{"formula": "ordered Mg0.75Hg0.25Se", "sg": "No. 121", "xc": "the study of doping limits (r2SCAN+rVV10, against HSE06's band edges)", "p-type pinning level E_pin − E_VBM [eV]": 0.37, "E_CBM − E_pin for n-type doping [eV]": 0.02, "lower of the n-type and p-type doping limits [eV]": 0.02}
{"formula": "LuTlO2", "sg": "No. 166", "xc": "the study of doping limits (r2SCAN, against HSE06's band edges)", "p-type pinning level E_pin − E_VBM [eV]": 0.41}
{"formula": "K9Sb3H5F", "sg": "No. 99", "xc": "the study of doping limits (r2SCAN+rVV10, against HSE06's band edges)", "p-type pinning level E_pin − E_VBM [eV]": 0.11, "E_CBM − E_pin for n-type doping [eV]": 0.72, "lower of the n-type and p-type doping limits [eV]": 0.11}
{"formula": "Ba2O(O2)", "sg": "P4/nmm", "xc": "the study of doping limits (r2SCAN, against HSE06's band edges)", "p-type pinning level E_pin − E_VBM [eV]": -0.04, "E_CBM − E_pin for n-type doping [eV]": 1.56}